First-principles data

gaseous triisopropoxoaluminium (Al(OiPr)3), C atom (bonded to 3 H and C; one of 6 alike), free molecule by r2SCAN on r2SCAN+rVV10 geometries → net Bader charge of the carbon atom in the ground state 0.04 e, Bader charge of C with the core hole (hole charge included) -1.13 e
bare Ru(0001) slab, dicarbonyl(cyclopentadienyl)cobalt adsorbed on a full inhibitor layer of bis(dimethylamino)dimethylsilane (bound by SiMe2(NMe2)2 → SiC6H17N2* + ½ H2; 1.9 per nm²), less one molecule per cell,, supercell area 1.57 nm², p_gas = 10 Pa by transition-state theory on rev-vdW-DF2//r2SCAN+rVV10 (remark: not checked against measurements; with estimated vibrations) → log10(θ) at adsorption-desorption equilibrium for the intact molecule, 250 °C, reactions ignored 0.0
gas-phase dissociation Sn(hmds) → Sn + hmds, hmds: bis(trimethylsilyl)amido by B2GP-PLYP-D3(BJ)//ωB97X-D3(BJ) (remark: not checked against measurements; an atom's spin-orbit lowering may be too small) → BDE(0 K) 3.44 eV
amorphous organosilicate dielectric (SiCOH) averaging 0.33 methyl groups per silicon atom (simulated as Si30C10O55H30), one Xe atom, at the top of the barrier in one periodic cell's bottleneck, closest contact 2.86 Å between Xe of the gas and H of the glass, opening centred 1.46 Å from the nearest atom of the undisturbed structure by r2SCAN+rVV10 (remark: the glass is a bond-switching model) → highest harmonic frequency from the guest-only partial Hessian 100 cm-1, 2nd largest harmonic wavenumber of the guest species with the host immobilized 70 cm-1
Cp-covered Al/Co-terminated CoAl(110), periodic surface cell of 1.6 square nanometres by rev-vdW-DF2 (remark: lies above a mixture of thinner and denser layers in rev-vdW-DF2) → surface work function at 3.8 adsorbates/nm² 3.90 eV, average Bader charge per adsorbate at a coverage of 3.8 nm⁻² -0.93 e
gaseous PtBr(CO)2, name: bromodicarbonylplatinum by ωB97M-V//ωB97X-D3(BJ) → rms radius of the orbital vacated by ionization without geometry relaxation 1.9 Å
CsCl-type ruthenium aluminide, Ag dopant on a Ru site by PBEsol (remark: not checked against measurements) → hydrostatic strain-induced shift in formation energy at ΔV/V = -1.5% 68 meV, hydrostatic strain-induced shift in formation energy at ΔV/V = +1.5% -69 meV, strain-induced change in formation energy, (001) biaxial strain of -2% 100 meV, strain-induced change in formation energy, (001) biaxial strain of +2% -87 meV, ΔE^f (σ ∥ [100], ε = -1%) 17 meV, ΔE^f (σ ∥ [100], ε = +1%) -16 meV
fluorite-type nickel disilicide, diffusion of the As_Si-Vac_Si complex, path: the lowest for long-range travel by r2SCAN (remark: not checked against measurements) → migration barrier 1.47 eV, pressure derivative of the migration barrier, dE_m/dP 3.1 Å³, biaxial strain sensitivity of the activation energy for migration, (001) plane, tension positive, signed minimum over orientations -52 meV/%, dE_m/dε for in-plane biaxial strain, (001) plane (ε > 0 in tension, max. over orientations) 23 meV/%, minimum strain derivative of the migration barrier over orientations, uniaxial stress along [100] (tensile strain positive) -30 meV/%, largest (most positive) strain coefficient of the migration energy among orientations, under uniaxial tension along [100] 14 meV/%